Q: What does PBEsol give for K2NiCl5 (space group I4mm)?
A: The compression modulus is 16 GPa.

Q: What does r2SCAN+SOC give for the YPd₂Ga (001) surface (space group Pnma) (slab thickness = 8.3 Å)?
A: The vacuum work function is 3.7 eV.

Task: estimate the r2SCANh result for Se substituting for Te (next to 2 Cd and 2 Hg) in ordered Cd₀.₇₅Hg₀.₂₅Te (space group P-4m2) (Se doping level: 6.25%) (remark: doubtful: differences from other cells or methods may come from unequal k-meshes, smearings or other settings).
Answer: computed largest E_g near the Fermi energy 1.088 eV and computed energy separation between the highest filled and lowest empty states 1.088 eV
Experimentally, Cd0.75Hg0.25Te (alloy, F-43m) has an optical gap of 1.03 eV (film, electrodeposited, annealed at 300 C, optical absorption).

Task: estimate the r2SCAN result for a neutral C interstitial defect in Hf₁₀In₃Sb₃ (space group P-62m) (32-atom simulation cell).
Answer: maximum change in position of a host atom 0.141 Å

Task: estimate the r2SCAN+SOC result for Sn substituting for Ti (site 2 of 2) in D024 TiPd₃ (space group P6₃/mmc) (1 out of 12) (remark: doubtful: it includes the strain energy of another functional's geometry).
Answer: substitution energy 0.7 eV

Q: What does SevenNet-0 (machine-learned potential) give for Cl substituting for O (site 1 of 3) in CaHfGeO₅ (space group C2/c) (1 out of 20)?
A: The substitution energy is 3.2 eV.

Q: What does r2SCAN give for a neutral Sn vacancy in ZrSnS₃Se (space group Imm2) (24-atom cell, μ_i = μ_i(pure element))?
A: The formation energy is 3.2 eV.

Task: estimate the r2SCAN result for the zinc-blende CdSe (110) surface (space group F-43m) (slab thickness = 6.5 Å).
Answer: computed lowest direct band-gap energy E_dir 1.865 eV
When bulk CdSe (zincblende, F-43m) is measured, the band gap is 1.67 eV.